Calculated properties

Compound & Symmetry & Case & Method & Remark & Result \\
\hline
YNi4Cu8 & C2/m & neutral Cu vacancy (10-fold site), 26-atom cell & hybrid DFT (HSE06) & - & electronic DOS in a window of about ±0.4 eV centered on the Fermi energy 0.344 states/eV per atom \\
LT-TiPtGe & - & sodium atom occupying a titanium lattice site (Na_Ti), 1 out of 8 & hybrid DFT (HSE06) & doubtful: it includes the strain energy of another functional's geometry & ΔE_sub 3.9 eV \\